germanium selenide (GeSe), sheet, +3% in-plane biaxial strain by PET-OMat-S (machine-learned potential) => energy relative to the unstrained cell 10.49 meV/atom, mean in-plane stress, positive in tension 1.188 N/m
SnGe3O8 in Pmmm, -3% biaxial strain in the (001) plane by rigid-ion Morse (force field) => energy relative to the unstrained cell 40.15 meV/atom, mean in-plane stress, positive in tension -22.68 GPa
Al₃Cu in C2/m, uniaxial [100] strain of +1.2% by EAM (force field) => energy relative to the unstrained cell 1.159 meV/atom, uniaxial stress, positive in tension 2.185 GPa
Au₃Pd in I4/mmm, uniaxial [001] strain of -0.75% by PET-OMat-S (machine-learned potential) => energy relative to the unstrained cell 0.092 meV/atom, uniaxial stress, positive in tension -0.227 GPa
ordered CdS₀.₅Se₀.₅ in P6̄m2, (0001) biaxial strain, ε = +2.4% by GGA-PBEsol => energy relative to the unstrained cell 8.380 meV/atom, mean in-plane stress, positive in tension 2.586 GPa
PdPtSi₂ in Cc, (010) biaxial strain, ε = +1% by MACE-MPA-0 (machine-learned potential) => energy relative to the unstrained cell 2.000 meV/atom, mean in-plane stress, positive in tension 2.120 GPa
Bi3SbTe6 in R3m, -3% biaxial strain in the (0001) plane by GFN1-xTB (tight binding) => energy relative to the unstrained cell 10.27 meV/atom, mean in-plane stress, positive in tension -1.847 GPa
orthorhombic perovskite barium titanate, uniaxial [100] strain of -1.6% by PET-MAD-S 1.6 (machine-learned potential) => energy relative to the unstrained cell 2.138 meV/atom, uniaxial stress, positive in tension -3.254 GPa
zinc-blende ZnO, (110) biaxial strain, ε = -3% by WC => energy relative to the unstrained cell 13.91 meV/atom, mean in-plane stress, positive in tension -6.061 GPa
PbB2GeO6 in R-3, -1.5% biaxial strain in the (0001) plane by CHGNet 0.3.0 (machine-learned potential) => energy relative to the unstrained cell 3.838 meV/atom, mean in-plane stress, positive in tension -3.251 GPa
ordered InP₀.₈Sb₀.₂ in R3m, +2% biaxial strain parallel to (112̄0), zero out-of-plane strain by GFN1-xTB (tight binding) => energy relative to the unstrained cell 9.336 meV/atom, mean in-plane stress, positive in tension 2.594 GPa
Pt₃CoGeSi₃ in Pm, uniaxial [100] strain of +1.5% by PET-OMat-S (machine-learned potential) => energy relative to the unstrained cell 1.420 meV/atom, uniaxial stress, positive in tension 1.994 GPa
CuAu-ordered GaAlN2 in P-4m2, -2% uniaxial strain along [001] by PET-OMat-S (machine-learned potential) => energy relative to the unstrained cell 2.449 meV/atom, uniaxial stress, positive in tension -3.450 GPa
ZrSiC₂ in P3m1, +1.6% biaxial strain parallel to (0001), zero out-of-plane strain by PET-OMat-S (machine-learned potential) => energy relative to the unstrained cell 7.475 meV/atom, mean in-plane stress, positive in tension 5.349 GPa
HfTiBr5Cl3 in P1, -1.5% biaxial strain in the (001) plane by PBE+D3(BJ) => energy relative to the unstrained cell 1.518 meV/atom, mean in-plane stress, positive in tension -0.477 GPa
AlGaZnO₄ in Imma, (001) biaxial strain, ε = +2.4% by GGA-PBEsol => energy relative to the unstrained cell 8.313 meV/atom, mean in-plane stress, positive in tension 5.663 GPa